Simulation summary

| Crystal | Symmetry | Theory | Result |
|---|---|---|---|
| BaPdPb3 intermetallic | #107 | DFT-r2SCAN | shear modulus (Hill average) 15.92 GPa; Young's modulus (Hill average) 43.26 GPa; elastic constant C11 70.17 GPa; elastic constant C12 40.17 GPa; elastic constant C13 42.17 GPa; elastic constant C33 70.68 GPa |
| Na2GeN2 | #12 | PET-OMat-S+D3(BJ) (machine-learned potential) | shear modulus (Hill average) 19.59 GPa; Young's modulus (Hill average) 50.92 GPa; Poisson's ratio (Hill average) 0.299; longitudinal speed of sound in a polycrystal 4.734 km/s; transverse speed of sound in a polycrystal 2.534 km/s; elastic Debye temperature 334.7 K |
| SrMgGa4 intermetallic | #191 | PET-OMAD-S (machine-learned potential) | shear modulus (Hill average) 25.31 GPa; Young's modulus (Hill average) 63.69 GPa; elastic constant C11 78.95 GPa; elastic constant C12 40.58 GPa; elastic constant C13 20.55 GPa; elastic constant C33 76.66 GPa |
| H4GeNCl3 | #146 | rev-vdW-DF2 | shear modulus (Hill average) 6.89 GPa; Young's modulus (Hill average) 17.16 GPa; elastic constant C11 29.12 GPa; elastic constant C12 13.27 GPa; elastic constant C13 7.58 GPa |